Calculated properties

Si(100)-(2×1), with one H on each dimer atom, reaction Si-H* + HfI4 → Si-HfI3* + HI (ligand exchange on a hydrogen-ended surface), 1.18 nm² cell; transition-state theory on HSE06-D3(BJ)//r2SCAN+rVV10 (remark: not checked against measurements); lg(r/s⁻¹) per free surface site, gas → TS, 1 Torr, 100 °C -8.4; lg(r/s⁻¹) per free surface site, gas → TS, 1 Torr, 200 °C -6.5; lg(r/s⁻¹) per free surface site, gas → TS, 1 Torr, 300 °C -5.2; lg(r/s⁻¹) per free surface site, gas → TS, 1 Torr, 400 °C -4.3; log10 of the surface reaction rate constant in s⁻¹, starting from the adsorbed state, at 100 °C -6.0; log10 of the surface reaction rate constant in s⁻¹, starting from the adsorbed state, at 200 °C -1.9
noncrystalline SiO2 surface with 4.1 OH per 100 Å², etch step (*O)SiF3 + H2(g) → *OH + SiHF3(g) (H2 breaking the last Si-O back bond; once the site has reacted with 2 HF), initial d(Si-F) = 1.56, 1.57, 1.57 Å and d(Si-O) = 1.60 Å at the reacting Si, 1.60 Å bond broken, cell area 1.45 nm²; transition-state theory on HSE06-D3(BJ)//r2SCAN+rVV10 (remark: r2SCAN+rVV10 missed its lab check on barriers; one patch of a glass that a learned potential made; one site of one small amorphous model; the surface is metastable, as it has a lower form); common logarithm of the rate in s⁻¹ per empty site for crossing the barrier from the gas at 1 Torr and 25 °C -36.0; common logarithm of the rate in s⁻¹ per empty site for crossing the barrier from the gas at 1 Torr and 250 °C -18.9; common logarithm of the rate in s⁻¹ per empty site for crossing the barrier from the gas at 1 Torr and 600 °C -9.9
Si0.5Ge0.5(100)-(2×1) with one Cl per dimer atom, etch step (*Si)2GeCl2 + HCl(g) → (*Si)GeCl3 + *SiH (HCl breaking the Ge-Si back bond; once the site has reacted with 1 Cl2), one Ge at the site coordinated before the step to Cl at 2.14 and 2.24 Å and Si at 2.37 and 2.46 Å, 1.22 nm² simulation cell; transition-state theory on HSE06-D3(BJ)//r2SCAN+rVV10 (remark: r2SCAN+rVV10 missed its lab check on barriers; includes the strain of a crowded layer; one random arrangement of the alloy); log10 of the pseudo-first-order rate constant in s⁻¹ per free site, from the gas at 1 Torr and 25 °C -19.4; log10 of the pseudo-first-order rate constant in s⁻¹ per free site, from the gas at 1 Torr and 250 °C -9.6; log10 of the pseudo-first-order rate constant in s⁻¹ per free site, from the gas at 1 Torr and 600 °C -4.3; log10 of the surface reaction rate constant in s⁻¹ at 25 °C, from the adsorbed state -13.6; log10 of the surface reaction rate constant in s⁻¹ at 250 °C, from the adsorbed state -2.7